First-principles data

Q: What does r²SCAN+U give for V3O2F6 (space group P-1, No. 2)?
A: The splitting between the top valence band and the next same-spin band is 0.01 eV.

Task: estimate the r²SCAN+rVV10 result for the cesium manganese vanadium selenide Cs2MnVSe4 (space group Fddd, No. 70).
Answer: average QTAIM atomic volume of Cs 38.9 Å3, average QTAIM atomic volume of Mn 14.7 Å3, average QTAIM atomic volume of V 11.1 Å3 and average QTAIM atomic volume of Se 40.2 Å3

Q: What does r²SCAN give for LaPt2Au10 intermetallic (space group Fmmm, No. 69)?
A: The number of electrons in occupied 5d states per Au atom is 9.7 and the barycentre of the filled part of the Au 5d band referenced to the Fermi energy is -4.32 eV.

Q: What does r²SCAN+SOC give for NiPd14Pt intermetallic (space group Amm2, No. 38)?
A: The anisotropy constant K is 0.14 MJ/m³, the E_MAE is 0.21 meV per magnetic atom and the spin magnetisation is 0.36 T.

Q: What does r²SCAN give for Co3Zn2 intermetallic (space group R-3m, No. 166)?
A: The Drude plasma energy ħΩ_p is 4.27 eV, the Fermi-surface rms average of v_F is 3.86 ×10⁵ m/s, the figure of merit ρ_0λ is 11.4 ×10⁻¹⁶ Ω m², the plasma frequency along the direction where it is lowest is 4.27 eV, the maximum plasma frequency is 4.28 eV and the figure of merit ρλ along the optimal transport axis is 11.0 ×10⁻¹⁶ Ω m².

Q: What does r²SCAN give for TlRu(SO4)2 (space group C2/m)?
A: The average Tl Bader charge is 0.90 e, the average Ru Bader charge is 1.72 e, the average S Bader charge is 4.05 e and the average O Bader charge is -1.34 e.

Task: estimate the r²SCAN+U+rVV10 result for ScCrBr6 (space group P-31c).
Answer: average QTAIM atomic volume of Sc 10.2 Å3, average QTAIM atomic volume of Cr 10.1 Å3 and average QTAIM atomic volume of Br 34.5 Å3

Q: What does r²SCAN+rVV10 give for the rubidium promethium bismuth sulfide Rb2PmBiS4 (space group P2/m, No. 10)?
A: The conduction-band effective mass along b is 0.21 m_e, the electron eff. mass (4° off the (100) normal) is 0.72 m_e and the conduction-band effective mass at 4° from the c axis is 2.0 m_e.

Q: What does r²SCAN+rVV10 give for the strontium tin arsenide Sr3Sn2As4 (space group C2/c, No. 15)?
A: The EFG V_zz (Sn) is -11.4 ×10²¹ V/m² and the tin electric field gradient (EFG) asymmetry parameter is 0.47.

Task: estimate the r²SCAN+U result for In2UBr4Cl2 (space group C2/m, No. 12).
Answer: NN U–Cl separation 2.59 Å, NN U–Br separation 2.81 Å and NN In–Br separation 3.16 Å

Task: estimate the HSE result for C14H15ClN2OPd (space group P-1, No. 2).
Answer: theoretical band gap E_g 3.58 eV

Task: estimate the r²SCAN result for HoRh2B2C (space group I4/mmm).
Answer: absorption cross section per particle volume (C_abs/V) for a small sphere immersed in water, 400 to 700 nm 16 μm²/μm³ and absorption cross section per particle volume (C_abs/V) for a small sphere immersed in water, 700 to 1350 nm 6.5 μm²/μm³